Calculated properties

With PBE, we obtain for TiMo2 in Fmmm (+1% uniaxial strain along [010]) a longest Ti bond length in the first coordination shell of 2.792 angstrom and a ⟨ε_⊥⟩ of -0.302 %.

With PBE, we obtain for hexagonal ordered Ni2Si0.25Ge0.75 in P-6m2, #187 a cell parameter a of 4.001 angstrom, a lattice parameter c of 10.15 angstrom, a density of 8.442 g/cm³ and an average distance from each atom to its closest neighbor of 2.377 angstrom.

Calculations on tetragonal CoHfNiSi2 in I-4m2, #119 (under uniaxial strain of +1.5% in the [001] direction) with PBE yield a density of states within about 0.2 eV of the Fermi energy of 0.616 states/eV per atom, a spin polarisation near the Fermi level of 8.93 %, a largest local spin magnetic moment μ_spin of 0.459 Bohr magnetons, a strain energy per atom of 1.835 meV/atom and a σ (uniaxial, tension positive) of 2.885 GPa.

With r2SCAN, we obtain for trigonal AuGaTe2 in P-3m1, #164 (fixed AuAlTe2 cell) an average distance from each atom to its closest neighbor of 2.901 angstrom and a mean bond length between the Ga site and its 6 nearest neighbours of 2.923 angstrom.

Calculations on tetragonal Al2NbNi9 in P4/mmm, #123 (uniaxial ε_[100] = +1.5%, ε_⊥ = 0) with optB88-vdW (remark: doubtful) yield a density of states within about 0.4 eV of the Fermi energy of 0.543 states/eV per atom.

Calculations on trigonal Al5InN6 in P3m1, #156 (under an applied pressure of 10 GPa) with CHGNet 0.3.0+D3(BJ) (machine-learned potential) yield an atomic volume of 10.7 A^3/atom.

With LDA, we obtain for a two-dimensional crystal of hafnium ditelluride (HfTe2) (remark: without LO-TO splitting) an ω_max(Γ) of 184 cm^-1.

Calculations on zinc-blende aluminum arsenide (under an applied pressure of 3 GPa) with PBEsol yield an orientationally averaged electronic relative permittivity ε_r,∞ of 9.359. Experiment gives AlAs (zincblende, F-43m) at ambient pressure an electronic permittivity of 8.16.